Computed values

2×1-reconstructed Si₀.₅Ge₀.₅(100) with one H on each dimer atom, modified by adding O at 1.6 per nm², recoil ejection of SiHO from the surface, 10.34 eV outward normal kick, whole SiHO moiety with shared ligands, anchored by 2 Si-Ge and 1 O-Si bonds, Si 1.36 Å below the highest atom, 1.22 nm² cell, 0 K, 1 trajectory / r2SCAN molecular dynamics / force pulling the SiHO back (at 93.61 fs): 0.61 eV/Å / force pulling the SiHO back (at 115.81 fs): 0.35 eV/Å